{"formula": "Ru substituting for Si at the coincidence interface of Si-terminated CoSi2(111) with Ru(0001)", "case": "one solute atom per 0.86 nm², matched at 7:13 surface cells, rotated by 5.2°, Ru strained by 2% and 2%", "xc": "DFT-r2SCAN", "remark": "this method missed its lab check; an idealized interface, with no sites tried inside the Ru; the conductor would break within itself first", "Rice-Wang change in the work of separation per solute atom (negative if embrittling) (solute on the CoSi2 fracture surface) [eV]": -0.71, "change in the work of separation per area (solute on the CoSi2 fracture surface) [J/m²]": -0.13}
{"formula": "H3PO4-assisted hydrolysis of the Si–Si bond in the silicon cluster model SiH2F-SiH3 in aqueous solution", "case": "3 further explicit waters, etchant at 1 mol/L, associative path", "xc": "r2SCAN-D4/SMD//B3LYP-D4", "remark": "this method missed its lab check; the vibrations don't confirm a saddle", "Gibbs energy of the second transition state relative to the separated reactants (Si-Si breaks, 25 °C) [kJ/mol]": 97.4}
{"formula": "alpha-aluminum oxide", "sg": "R-3c", "case": "Pd(Al) center, charge 0, spin 1/2, about C1 symmetry, nucleus: O with 3 Al at 1.82 to 1.96 Å and 1 Pd at 2.14 Å, 2.14 Å from the atom with the most spin", "xc": "r2SCAN on HSE06 geometries", "quadrupole coupling eQVzz/h of ¹⁷O [MHz]": 2.15, "net spin on the atom (in its Voronoi cell) [electrons]": 0.149}
{"formula": "cyclopentadienyl adlayer on Si-terminated Mo5Si3(110)", "case": "1.68 nm² cell", "xc": "RPBE//rev-vdW-DF2", "remark": "not checked against measurements", "mean formation energy per adsorbate (4.2 per nm², against CH4(g) and H2(g)) [eV]": 7.19, "mean formation energy per adsorbate (4.8 per nm², against CH4(g) and H2(g)) [eV]": 7.47, "mean formation energy per adsorbate (6.0 per nm², against CH4(g) and H2(g)) [eV]": 7.97}
{"formula": "monoclinic zirconium dioxide", "sg": "P21/c", "case": "(Ta(Zr)–Sr(Zr)) defect complex, charge -2, spin 1/2, about C1 symmetry, nucleus: Zr with 7 O at 1.99 to 2.32 Å, 3.92 Å from the atom with the most spin", "xc": "DFT-HSE06", "remark": "hardly checked against measurements for such a metal; the isotropic part is numerically unsure by about 3 MHz; the isotropic part lacks core polarization", "principal ⁹¹Zr hyperfine value (smallest in size) [MHz]": 4.83, "principal ⁹¹Zr hyperfine value (middle in size) [MHz]": 6.41, "principal ⁹¹Zr hyperfine value (largest in size) [MHz]": 9.09}
{"formula": "GeO2-covered Ge(001)", "case": "Ge dangling bond (backed by three O) (charge -1; 3.4 Å into the amorphous GeO2 from the interface; nearest its centre are Ge at 0.0 Å, O at 1.9 Å and O at 1.9 Å) in a stack", "xc": "PBEsol on HSE06 geometries", "remark": "atoms' shifts narrowly missed their lab check; one small model of the interface", "initial-state O 1s binding-energy shift caused by the defect (one atom 3.9 Å from the defect's centre, the higher in value of 2 sorts there) [eV]": -0.33, "initial-state O 1s binding-energy shift caused by the defect (one atom 4.0 Å from the defect's centre, the lower in value of 2 sorts there) [eV]": -0.50, "initial-state O 1s binding-energy shift caused by the defect (one atom 4.0 Å from the defect's centre, the higher in value of 2 sorts there) [eV]": -0.27, "initial-state O 1s binding-energy shift caused by the defect (one atom 4.1 Å from the defect's centre) [eV]": -0.36}
{"formula": "zinc blende AlN with Ga on 16.7% of the cation sites and La on 16.7% of the cation sites", "case": "stress-free, one quasi-random Al32Ga8La8N48 cell", "xc": "DFT (LDA)", "remark": "not checked against measurements; sensitive to the k-mesh or electronic state", "energy relative to the wurtzite phase [meV per formula unit]": 26.8}
{"formula": "Pca2_1 HfO2 (001) slab in vacuum (6 cation layers)", "case": "polar axis c, 1×2 cell, with 2 × (OH⁻ added on the positive face and H⁺ added on the negative face), doped with 1 Al for Hf and 1 F for O per 52 Å² cell, dopants in the outermost cation layer at the polarization's negative face", "xc": "r2SCAN+rVV10", "remark": "this method missed its lab check; includes a rearrangement of a face with the dopants in the middle", "segregation energy from the film's middle (negative if favorable) [eV per Al]": -1.308}
{"formula": "reaction Ni(EtCp)2* → Ni(EtCp)* + (EtCp)* on Ni/Si-terminated NiSi(111) precovered with 5.2 Cl per nm²", "case": "1.54 nm² cell", "xc": "harmonic transition-state theory on r2SCAN+rVV10//rev-vdW-DF2", "remark": "the same calculation in rev-vdW-DF2 missed its lab check on clean surfaces' barriers; the layer rearranges into a higher form than its reference, and a lower one may exist; the search may have missed a lower arrangement of the layer; a lower path may have been missed; DFT didn't follow the whole path; the saddle is mainly another motion than the bond's breaking; may be too fast, as any rise to the separated fragments isn't counted", "log10 of the forward rate constant in s⁻¹ (200 °C)": 3.2, "log10 of the forward rate constant in s⁻¹ (300 °C)": 4.8, "log10 of the forward rate constant in s⁻¹ (400 °C)": 5.9}
{"formula": "*MoO2I2 → *MoO2I + *I over Mo(111)", "xc": "harmonic transition-state theory on r2SCAN+rVV10//rev-vdW-DF2", "remark": "the same calculation in rev-vdW-DF2 missed its lab check on barriers; it probably has a faster way to split", "log10 of the reaction probability per collision from the gas (300 °C)": 0.0}
{"formula": "the reaction Mo((CH3)3CN)2(NH3)* → Mo((CH3)3CNH)((CH3)3CN)(NH2)* on Mo/N-terminated β-Mo2N(001)", "xc": "r2SCAN+rVV10//rev-vdW-DF2", "remark": "this method puts whole depositions too far uphill; the program warned about an electronic state", "reaction energy (each species adsorbed separately) [eV]": -0.63}
{"formula": "tungsten carbide", "sg": "P-6m2", "case": "P(i) center, most stable site, P takes a site of C and pushes that atom out, P next to 6 W and 9 C, host C displaced off the lattice sites", "xc": "DFT-r2SCAN", "Bader charge of P [e]": -0.87, "Bader volume of P [Å³]": 12.6}
{"formula": "hexagonal lanthana", "sg": "P-3m1", "case": "(V(O)–Si(La)) defect complex, charge 0, spin 1/2, on the O site with 4 La at a mean 2.39 Å, about Cs symmetry, nucleus: La with 7 O at 2.36 to 2.77 Å, 3.99 Å from the atom with the most spin, mean of 2 alike", "xc": "DD-PBE0 on HSE06 geometries", "remark": "hardly checked against measurements for such a metal; this charge is never the stable one; the orbital term is left out, and may be large; the isotropic part lacks core polarization", "isotropic ¹³⁹La hyperfine coupling a [MHz]": 7.01, "axial ¹³⁹La hyperfine coupling b (A∥ = a + 2b) [MHz]": 0.24}
{"formula": "α-quartz silicon dioxide", "case": "(Zr(Si)–Zr(Si)) defect complex, charge +1, spin 1/2, about C1 symmetry, nucleus: Zr with 6 O at 1.90 to 2.83 Å, part of the defect, 2.17 Å from the atom with the most spin", "xc": "DFT-HSE06", "remark": "the isotropic part is numerically unsure by about 3 MHz; the isotropic part lacks core polarization", "isotropic ⁹¹Zr hyperfine coupling a [MHz]": 19.1}
{"formula": "zircon-type hafnium orthosilicate", "case": "(Si(Hf)–B(Si)) defect complex, charge 0, spin 1/2, about C1 symmetry, nucleus: Si with 4 O at 1.59 to 1.66 Å, 3.13 Å from the atom with the most spin", "xc": "DD-PBE0 on HSE06 geometries", "remark": "a lower, rearranged state exists", "net spin on the atom (in its Voronoi cell) [electrons]": 0.005}
{"formula": "magnesia", "case": "Cd(Mg) center, net spin 1 μB at charge +1 and 0 μB at charge 0", "xc": "DD-r2SCAN", "remark": "such values missed their lab check", "vertical emission energy if radiative (electron capture at charge +1) [eV]": 6.58, "vertical photoionization energy (electron release from charge 0) [eV]": 8.47, "vertical emission energy if radiative (hole capture at charge 0) [eV]": 0.16, "vertical photoionization energy (hole release from charge +1) [eV]": 2.04}
{"formula": "zinc-blende InP", "sg": "F-43m", "case": "Sc migration by the vacancy mechanism, path: the lowest for long-range travel, on In's site, paired with a vacancy of In, charge -3", "xc": "DFT-HSE06", "remark": "a rival form or path lies close; the same calculation in r2SCAN missed its lab check", "migration volume (positive if pressure raises the barrier) [Å³]": -1.0, "slope of the migration barrier with tensile biaxial strain in the (001) plane (minimum over orientations) [meV/%]": -40, "slope of the migration barrier with tensile biaxial strain in the (001) plane (maximum over orientations) [meV/%]": 85, "slope of the migration barrier with tensile strain under uniaxial stress along [110] (minimum over orientations) [meV/%]": -26, "slope of the migration barrier with tensile strain under uniaxial stress along [110] (maximum over orientations) [meV/%]": 67}
{"formula": "gas-phase reaction Mo(CO)5 + Si(OH)(CH3)(OSiH3)2 → MoH(OSi(CH3)(OSiH3)2)(CO)5", "case": "second reactant: a molecular model of a silanol beside a methyl; surface modeled: a low-k organosilicate", "xc": "ωB97X-D3(BJ)", "remark": "the path may end in a higher isomer of the product", "H-O distance (broken bond, in the product) [Å]": 3.65, "H-O Mayer bond order (broken bond, in the product)": 0.00, "Mo-H Mayer bond order (new bond in the product)": 0.69}
{"formula": "GaSb (F-43m) with Al replacing 3.12% of the Ga atoms (5.5×10²⁰ cm⁻³)", "case": "periodic array of neutral dopants, at the undoped r2SCAN+rVV10 lattice, no spin-orbit coupling", "xc": "LAK on r2SCAN geometries", "remark": "the same calculation in HSE06 missed its lab check", "calculated change in the band gap on doping (between the host-like band edges) [eV]": 0.046}
{"formula": "zircon-type ZrSiO4", "case": "Y(Zr) center, charge +1, spin 1, about C1 symmetry, nucleus: Si with 4 O at 1.60 to 1.66 Å, 3.54 Å from the atom with the most spin", "xc": "DFT-HSE06", "remark": "the isotropic part lacks core polarization", "isotropic ²⁹Si hyperfine coupling a [MHz]": 11.7, "axial ²⁹Si hyperfine coupling b (A∥ = a + 2b) [MHz]": -0.52}
{"formula": "gallium(III) arsenide", "case": "(V(As)–Te(As)) defect complex, net spin 1 μB at charge +1 and 0 μB at charge 0", "xc": "DFT-HSE06", "remark": "one charge is never the lowest (negative U); one vibration describes it poorly; such values missed their lab check", "effective phonon energy (charge +1, along the +1/0 configuration coordinate) [meV]": 8, "Huang Rhys factor (charge 0, from the geometry of charge +1)": 40, "effective phonon energy (charge 0, along the +1/0 configuration coordinate) [meV]": 12, "emission width at 0 K (electron capture at charge +1) [eV]": 0.07}
{"formula": "amorphous 1:2:1 indium-gallium-zinc oxide", "case": "Ga atom (bonded to 4 O; 2.73 Å from the defect) at interstitial H (charge +1; as a hydroxyl; nearest metals Ga at 2.4 Å, Zn at 2.6 Å, Ga at 2.7 Å, Ga at 3.3 Å and In at 3.4 Å)", "xc": "LAK on r2SCAN geometries", "remark": "such values missed their lab check; a learned potential made the glass", "quadrupole coupling C_Q of ⁷¹Ga [MHz]": 9.1}
{"formula": "zinc-blende BN", "case": "substitutional Cu on the B site, charge -1, spin 1/2, about Cs symmetry, nucleus: N with 3 B at 1.49 to 1.51 Å and 1 Cu at 1.81 Å, 1.81 Å from the atom with the most spin", "xc": "PBEsol on HSE06 geometries", "isotropic ¹⁴N hyperfine coupling a [MHz]": 4.60, "axial ¹⁴N hyperfine coupling b (A∥ = a + 2b) [MHz]": 6.20, "quadrupole coupling eQVzz/h of ¹⁴N [MHz]": -1.38, "net spin on the atom (in its Voronoi cell) [electrons]": 0.102}
{"formula": "clean Ge(100)-p(2×2) surface with asymmetric dimers", "case": "Hf atom (bonded to 3 N and 5 C, and to Ge of the surface) of intact adsorbed HfCp(NMe2)3, coverage 0.78 per nm²", "xc": "r2SCAN on r2SCAN+rVV10 geometries", "remark": "partly dissociated, with a bond stretched by over 18%; less sure, as electrons probably drifted into a level that the hole pulls down", "Bader charge of Hf (with the core hole, counting its charge) [e]": 1.95, "adsorbate's gain of Bader electrons with the core hole (which overstates the charge transfer)": 0.61}
{"formula": "the reaction 2 Ni(CH2CHCH2)2(g) + 13/2 [AlH(CH3)2]2(g) → Ni2Al3(s) + 4 Al(CH2CHCH2)(CH3)2(g) + 6 Al(CH3)3(g) + 13/2 H2(g)", "xc": "ωB97M(2) with measured sublimation enthalpies and rev-vdW-DF2's formation energy of the solid", "remark": "the same calculation in ωB97M-V missed its lab check", "reaction enthalpy at 298 K [eV]": 1.83}
{"formula": "gaseous CFClI2", "case": "name: chlorofluorodiiodomethane", "xc": "binary-encounter-Bethe (BEB) theory on G0W0 levels//ωB97X-D3(BJ)", "remark": "not checked against measurements", "total electron-impact ionization cross section at 10 eV [Å²]": 0.0519, "total electron-impact ionization cross section at 12 eV [Å²]": 1.29, "total electron-impact ionization cross section at 15 eV [Å²]": 3.89, "total electron-impact ionization cross section at 20 eV [Å²]": 7.68, "total electron-impact ionization cross section at 30 eV [Å²]": 12.6, "total electron-impact ionization cross section at 50 eV [Å²]": 16.0}
{"formula": "pristine GaN(10-10)", "case": "band of the symmetric C-H stretch of CH3 bonded to Si (the lower in wavenumber of 2 such; one mode per cell) at the reacting site after the step SiMe3(NMe2) → SiMe3* + NMe2*, 1.0 nm² cell", "xc": "DFT-PBEsol", "remark": "the product may have lower forms", "harmonic wavenumber [cm-1]": 2890}
{"formula": "amorphous 1:1:2 indium-gallium-zinc oxide", "case": "O atom (bonded to 2 In and 1 Zn; 2.76 Å from the defect) at interstitial H (charge -1; as a hydroxyl; nearest metals Zn at 2.5 Å, Zn at 2.5 Å, Zn at 2.7 Å, Ga at 2.8 Å and In at 3.1 Å)", "xc": "LAK on r2SCAN geometries", "remark": "such values missed their lab check; a learned potential made the glass; it may ionize in a larger cell; metals trap two of the electrons, and in HSE06 such forms are almost never as stable as charge +1; includes a lasting rearrangement of the glass", "quadrupole coupling C_Q of ¹⁷O [MHz]": 3.85}
{"formula": "3C-silicon carbide", "sg": "F-43m", "case": "Pt(Si) center, 3C polytype, charge 0, spin 1, about Cs symmetry, nucleus: C with 4 Si at 1.88 to 1.89 Å, 4.76 Å from the atom with the most spin, mean of 4 alike, the lower in isotropic coupling's size of 2 such", "xc": "DD-PBE0 on HSE06 geometries", "remark": "the ground state is unsure", "isotropic ¹³C hyperfine coupling a [MHz]": 4.41, "axial ¹³C hyperfine coupling b (A∥ = a + 2b) [MHz]": 0.62, "net spin on the atom (in its Voronoi cell) [electrons]": 0.011}
{"formula": "zinc-blende GeSi", "sg": "F-43m", "case": "Co on Si's site, ordered model, neutral, 1 unpaired electron, 1e20 defects/cm³", "xc": "r2SCAN + T-matrix and Boltzmann transport", "remark": "this method missed its lab check; leaves out scattering by the defect's spin or reorientation; rough, as its electronic state depends on the k-points; the real, disordered material conducts heat much less well", "lattice thermal conductivity at 300 K (free paths limited by boundaries to 20 nm) [W/(m K)]": 6.98, "lattice thermal conductivity at 300 K (free paths limited by boundaries to 100 nm) [W/(m K)]": 12.8, "lattice thermal conductivity at 300 K (free paths limited by boundaries to 1000 nm) [W/(m K)]": 19.1}
{"formula": "amorphous 3:1:2 indium-gallium-zinc oxide", "case": "In atom (bonded to 5 O; to 6 O without the defect; 2.45 Å from the defect) at an O vacancy (charge 0; the missing O was bonded to 3 In and 1 Ga; nearest metals In at 1.5 Å, Ga at 1.8 Å, In at 2.3 Å, In at 2.4 Å and Zn at 3.0 Å)", "xc": "DFT-r2SCAN", "remark": "not checked against measurements; a learned potential made the glass; it may ionize in a larger cell; with the core hole its sign may differ", "initial-state In 1s binding-energy shift (relative to its element's mean in the defect-free film) [eV]": 0.30, "initial-state In 1s binding-energy shift (relative to the same atom without the defect) [eV]": 0.20}
{"formula": "ζ-niobium(V) oxide", "case": "Au(i) center", "xc": "r2SCAN with HSE06 band edges", "remark": "a lower state may be missing; spin-orbit coupling matters here, and is left out; less sure for a partly filled d or f shell; the host's gap is unsure", "transition level above valence band (+3/+1) [eV]": 1.85, "transition level below conduction band (+3/+1) [eV]": 2.21}